DFT results

compound; case; theory; remark; net s spin on the atom (in its PAW sphere) [electrons]; net p spin on the atom (in its PAW sphere) [electrons]; net d spin on the atom (in its PAW sphere) [electrons]
a-InGaZnO4 (cooling rate 3 K/ps); "Zn atom (neighbours O at 1.85, 1.91 and 2.00 Å; nearest metal Ga at 2.87 Å; 1.99 Å from the defect) at an O vacancy (charge +1; the missing O was bonded to 2 In, 1 Ga and 1 Zn; nearest metals Ga at 1.6 Å, Zn at 2.0 Å, In at 2.1 Å, In at 2.5 Å and Zn at 3.3 Å)"; r2SCAN meta-GGA; "a learned potential made the glass; this form is never the stable one in HSE06"; 0.010; 0.033; 0.021